Calculated properties

With PET-OMAD-S (machine-learned potential), we obtain for La6SbBi3As2 [C2] an E_form of -1.1 eV per atom. Calculations on Ni2La3Ge2 [Immm] with DFT (PBEsol) yield an E_form of -0.6 eV per atom. Calculations on RhKSeS [C2/m] with SOGGA yield an E_form of -0.7 eV per atom. Calculations on Li3Pt3Ca2Sr4 [P1] with PET-OMat-S (machine-learned potential) yield an E_form of -0.5 eV per atom. With rMS-RPBEl, we obtain for SnAlZn2Ba [I4mm] (remark: doubtful: it includes the strain energy of another functional's geometry) an E_form of -0.3 eV per atom. With DFT (PBEsol), we obtain for Ag2HgBr4 [I-4] an E_form of -0.5 eV per atom. Calculations on NbW2CN2 [Amm2] with PET-OMAD-S (machine-learned potential) yield an E_form of -0.7 eV per atom. Calculations on Pb4SrS5 [Immm] with DFT (r2SCAN) yield an E_form of -1.0 eV per atom. With DFT (PBEsol), we obtain for Mo10Nb3TaTi2 [Pmmm] an E_form of -0.1 eV per atom. Calculations on Cu3ZnS4 [P-43m] with DFT (PBEsol) yield an E_form of -0.3 eV per atom. With DFT (r2SCAN), we obtain for Zn5CuHf6 [Immm] an E_form of -0.2 eV per atom. With LAK, we obtain for SnLi2S2Se [Cmc2_1] an E_form of -1.1 eV per atom. Calculations on β-dichromium nitride [P-31m] with DFT (r2SCAN) yield an E_form of -0.3 eV per atom. In experiments on it, the formation enthalpy is -31 kcal/mol. Calculations on GaB5P6 [P3m1] with N12 yield an E_form of -0.3 eV per atom. With hybrid DFT (HSE06), we obtain for Ag5Cu2 [C2/m] (remark: doubtful: it includes the strain energy of another functional's geometry) an E_form of 0.0 eV per atom. Calculations on C15 TaV2 [Fd-3m] with DFT (PBEsol) yield an E_form of -0.1 eV per atom. Calculations on tetragonal potassium azide with WC yield an E_form of -0.2 eV per atom. Experimentally, it has a formation enthalpy of -0.33 kcal/mol, or -0.00358 eV/atom. With PET-OMat-S (machine-learned potential), we obtain for Sn3CdSe4 [R-3m] an E_form of -0.4 eV per atom. With SevenNet-0 (machine-learned potential), we obtain for Co3U2Ge [P6_3/mmc] an E_form of -0.4 eV per atom. With PET-MAD-S 1.6 (machine-learned potential), we obtain for Au3AgHf [Amm2] an E_form of -0.3 eV per atom. With SG4, we obtain for Sn3Pt2 [R-3c] (remark: doubtful: it includes the strain energy of another functional's geometry) an E_form of -0.5 eV per atom. With TM, we obtain for RuWO5 [Amm2] (remark: doubtful: it includes the strain energy of another functional's geometry) an E_form of -1.5 eV per atom. Calculations on CdRbSbBr3Cl3 [P1] with DFT (r2SCAN) yield an E_form of -1.3 eV per atom. Calculations on CuAg3 [P4/mmm] with MS1 (remark: doubtful: it includes the strain energy of another functional's geometry) yield an E_form of 0.1 eV per atom.